DFT results

The (11-20) face of copper lead fluoride CuPbF6 in R-3 (10.8 Å thick) was studied in r²SCAN, where its largest atomic spin magnetic moment equals 0.803 Bohr magnetons.
Y substituting for La in La3CSb in Pm-3m (1 in 24) was studied in r²SCAN, where its energy of substitution equals 0.01 eV.